DFT results

a search for hops corrected in HSE06 (with a learned potential, which alone relaxed some or all structures) predicts that scheelite-type ZrSiO₄ (ion: Cu, by: interstitial, directions: 1) has an E_m (Cu_i, lowest-barrier path, HSE06) of 0.77 eV. HSE06 (on a learned potential's structures, which DFT didn't relax again where its forces were small, with any size correction from that potential's own relaxations, and in HSE06's lattice) predicts that Ba₂Ta₂O₇ (space group Cmcm) has an E_m (Cu_i, lowest-barrier path, HSE06) of 0.27 eV. a search for hops corrected in HSE06 (with a learned potential, which alone relaxed some or all structures) gives Tl₂V₃O₈ (space group P4bm) (ion: Cu, by: interstitial, directions: 1) an E_m (Cu_i, lowest-barrier path, HSE06) of 0.74 eV. HSE06 (on a learned potential's structures, which DFT didn't relax again where its forces were small, with any size correction from that potential's own relaxations, and in HSE06's lattice) gives Si₃₅C₃₇ (space group P4̄m2) (ion: Cu, by: interstitial, directions: 1) (remark: here with no correction for the supercell's size) an E_m (Cu_i, lowest-barrier path, HSE06) of 2.19 eV. HSE06 (on a learned potential's structures, which DFT didn't relax again where its forces were small, with any size correction from that potential's own relaxations, and in HSE06's lattice) predicts that Ge3N4 (space group I-43d) (ion: Cu, by: interstitial, directions: 1) has an E_m (Cu_i, lowest-barrier path, HSE06) of 0.26 eV. a search for hops corrected in HSE06 (with a learned potential, which alone relaxed some or all structures) predicts that DyPaO₄ (space group I4₁/amd) (ion: Cu, by: interstitial, directions: 1) has an E_m (Cu_i, lowest-barrier path, HSE06) of 2.16 eV. HSE06 (on a learned potential's structures, which DFT didn't relax again where its forces were small, with any size correction from that potential's own relaxations, and in HSE06's lattice) gives GaAlO₃ (space group R3c) (ion: Cu, by: interstitial, directions: 1) an E_m (Cu_i, lowest-barrier path, HSE06) of 2.04 eV. HSE06 (on a learned potential's structures, which DFT didn't relax again where its forces were small, with any size correction from that potential's own relaxations, and in HSE06's lattice) gives AcBiAl₂O₆ (space group R3) (ion: Cu, by: interstitial, directions: 1) (remark: here with no correction for the supercell's size) an E_m (Cu_i, lowest-barrier path, HSE06) of 2.70 eV. a search for hops corrected in HSE06 (with a learned potential, which alone relaxed some or all structures) predicts that Ca₇In₂O₁₀ (space group P1̄) (ion: Cu, by: interstitial, directions: 1) has an E_m (Cu_i, lowest-barrier path, HSE06) of 4.05 eV. a search for hops corrected in HSE06 (with a learned potential, which alone relaxed some or all structures) gives Dy₂Mn₂O₇ (space group Fd3̄m) (ion: Cu, by: interstitial, directions: 1) an E_m (Cu_i, lowest-barrier path, HSE06) of 1.99 eV. a search for hops corrected in HSE06 (with a learned potential, which alone relaxed some or all structures) predicts that Ca₅Lu₂O₈ (space group Immm) (ion: Cu, by: interstitial, directions: 1) (remark: here with no correction for the supercell's size) has an E_m (Cu_i, lowest-barrier path, HSE06) of 2.52 eV. a search for hops corrected in HSE06 (with a learned potential, which alone relaxed some or all structures) gives ThZrO₄ (space group P2₁) (ion: Cu, by: interstitial, directions: 1) an E_m (Cu_i, lowest-barrier path, HSE06) of 0.91 eV. HSE06 (on a learned potential's structures, which DFT didn't relax again where its forces were small, with any size correction from that potential's own relaxations, and in HSE06's lattice) gives Ga₂O₃ (space group C2/c) (ion: Cu, by: interstitial, directions: 1) (remark: here with no correction for the supercell's size) an E_m (Cu_i, lowest-barrier path, HSE06) of 2.92 eV. a search for hops corrected in HSE06 (with a learned potential, which alone relaxed some or all structures) gives La₂Ti₃O₉ (space group P3̄c1) (ion: Cu, by: interstitial, directions: 1) an E_m (Cu_i, lowest-barrier path, HSE06) of 4.14 eV. a search for hops corrected in HSE06 (with a learned potential, which alone relaxed some or all structures) gives HfZrO₄ (space group P2₁/c) an E_m (Cu_i, lowest-barrier path, HSE06) of 0.18 eV. a search for hops corrected in HSE06 (with a learned potential, which alone relaxed some or all structures) predicts that BiRhO3 (space group R3c) (ion: Cu, by: interstitial, directions: 1) has an E_m (Cu_i, lowest-barrier path, HSE06) of 0.99 eV.